Computed values

| Formula | Symmetry | Functional | Remark | E_form [eV/atom] |
|---|---|---|---|---|
| cubic barium aluminum tantalum oxide Ba2AlTaO6 | Fm-3m, No. 225 | DFT (PBEsol) | - | -3.12 |
| monoclinic gallium vanadium nitride Ga3V3N8 | Pm, No. 6 | PET-OMat-S (machine-learned potential) | - | -0.47 |
| cubic ruthenium silicide Ru3Si | Fm-3m, No. 225 | vdW-DF2 | doubtful: it includes the strain energy of another functional's geometry | 0.28 |
| trigonal niobium molybdenum nitride NbMo3N4 | P-3m1, No. 164 | DFT (PBEsol) | doubtful: it includes the strain energy of another functional's geometry | -0.77 |